Computed values

Q: What does r2SCAN+rVV10 give for La2MgSnTe6 (space group Pm)?
A: The crystallographic density D$_x$ is 6.09 g/cc, the signed distance to the hull of all other phases (positive above) is 20 meV/atom, the cohesive energy is 4.10 eV per atom and the Fermi-level density of states is 0.11 per eV per atom.

Q: What does r2SCAN give for Ca$_2$PdZrO$_6$ (space group P2$_1$/c)?
A: The computed minimum vertical gap between the valence and conduction bands is 1.66 eV.